First-principles data

Crystal  Symmetry  Case  Theory  Remark  Result
NOF3  Pa-3  -  r²SCAN+rVV10  with a line 93% as strong at 498 cm⁻¹  wavenumber of the most intense Raman band in the region above 50 cm⁻¹ 740 cm-1
ScAl20N19  P3m1  -  DFT-r2SCAN  -  incompressibility 189 GPa
ordered K1.5Na0.5BeF4  P-3m1  -  DFT-HSE06  -  calculated smallest direct band-gap energy Eg,dir 9.34 eV
Hf2GeN4  Fd-3m  -  r²SCAN, with independent particles  -  film extinction coefficient at 193 nm 0.97; film RI at 193 nm 2.22
Sc2NH2  P-3m1  -  DFT-r2SCAN  -  ρ(300 K) for 8 nm × 8 nm wire from r2SCAN 38.1 micro-ohm cm; weight resistivity due to phonon scattering (T = 300 K) 91.5 μΩ cm g/cm³
Hf4Nb2O13  Ima2  no spin  DFT-r2SCAN  -  enthalpy of formation -3.5 eV/atom
ordered SnTe0.2S0.8  Cmc2_1  -  DFT-r2SCAN  -  enthalpy of formation -0.4 eV/atom
Sn3S4  Pm-3m  -  r²SCAN+rVV10  -  shear modulus 26 GPa; elastic modulus 70 GPa
In3AsSe3  Cm  -  r²SCAN+rVV10  -  enthalpy of formation -0.6 eV/atom
AlRe3O12  Ia-3  -  r²SCANh  -  calculated band gap Eg 5.5 eV
TlI3  P-3c1  (20-21) surface  r²SCAN+rVV10  perhaps lowered by a distortion  specific surface energy 0.2 J/m2
CdBe5Se6  Cm  -  DFT-HSE06  -  calculated smallest direct band-gap energy Eg,dir 3.58 eV; calculated Eg^SOC 3.27 eV; D_calc 4.66 g/cm3; ΔE vs. competing phases 50 meV atom⁻¹